Computed values

PBEsol+SOC gives Ag incorporated on the Mg sublattice (Ag_Mg) in double perovskite MgLa2GeO6 (1 out of 4) a calculated widest gap near the Fermi level of 3.084 eV and a calculated gap between filled and empty levels of 0.000 eV.